{"compound": "SiGe (110) on a KZnF3 (100) substrate, coincidence cell 2", "method": "r2SCAN+rVV10 with HSE06 band edges", "valence band step from KZnF3 to SiGe [eV]": 3.53, "conduction band step from KZnF3 to SiGe [eV]": -1.84}
{"compound": "Ga2AsP (100) [zincblende (110)] on a GaAs (110) substrate", "method": "r2SCAN+rVV10 with HSE06 band edges", "valence band step from GaAs to Ga2AsP [eV]": -0.223, "conduction band step from GaAs to Ga2AsP [eV]": 0.231}
{"compound": "CaI2 (0001) on a Ca4As2O (101) substrate", "method": "r2SCAN+rVV10 with HSE06 band edges", "valence band step from Ca4As2O to CaI2 [eV]": -2.73, "conduction band step from Ca4As2O to CaI2 [eV]": -0.312}
{"compound": "InSe (0001) (P-6m2) on a Bi4O7 (010) substrate", "method": "r2SCAN+rVV10 with HSE06 band edges", "valence band step from Bi4O7 to InSe [eV]": -0.675, "conduction band step from Bi4O7 to InSe [eV]": -1.66}
{"compound": "R-3m LaCuO2(01-12) on F-43m ZnSe(100)", "method": "r2SCAN+rVV10 with HSE06 band edges", "valence band step from ZnSe to LaCuO2 [eV]": -0.934, "conduction band step from ZnSe to LaCuO2 [eV]": 0.541}
{"compound": "R3m BaTiO3(11-20) on Pm-3m SrTiO3(110)", "method": "r2SCAN+rVV10 with HSE06 band edges", "valence band step from SrTiO3 to BaTiO3 [eV]": -0.180, "conduction band step from SrTiO3 to BaTiO3 [eV]": 0.151, "experiment": "the interface of SrTiO3 with BaTiO3: valence band offset = 0 eV (in size)"}
{"compound": "TeO2 (101) on a SiC (110) (F-43m) substrate", "method": "r2SCAN+rVV10 with HSE06 band edges", "valence band step from SiC to TeO2 [eV]": -1.30, "conduction band step from SiC to TeO2 [eV]": 0.599}
{"compound": "BiFeO3 (11-20) on a rhombohedral BaTiO3 (11-20) substrate", "method": "r2SCAN+rVV10 with HSE06 band edges", "valence band step from BaTiO3 to BiFeO3 [eV]": 0.687, "conduction band step from BaTiO3 to BiFeO3 [eV]": 0.401}
{"compound": "Cu3NbS4 (110) on a SrTiO3 (110) substrate, coincidence cell 2", "method": "r2SCAN+rVV10 with HSE06 band edges", "valence band step from SrTiO3 to Cu3NbS4 [eV]": 2.03, "conduction band step from SrTiO3 to Cu3NbS4 [eV]": 1.27}
{"compound": "SnO (001) on a SrBi2Ta2O9 (100) substrate", "method": "r2SCAN+rVV10 with HSE06 band edges", "valence band step from SrBi2Ta2O9 to SnO [eV]": 3.12, "conduction band step from SrBi2Ta2O9 to SnO [eV]": -0.373}
{"compound": "As2Te3 (100) on a CaSe (100) substrate", "method": "r2SCAN+rVV10 with HSE06 band edges", "valence band step from CaSe to As2Te3 [eV]": 0.349, "conduction band step from CaSe to As2Te3 [eV]": -1.83}
{"compound": "Ia-3 Gd2O3(110) on Fm-3m CaF2(110)", "method": "r2SCAN+rVV10 with HSE06 band edges", "remark": "4f levels left out", "valence band step from CaF2 to Gd2O3 [eV]": 3.03, "conduction band step from CaF2 to Gd2O3 [eV]": -1.07}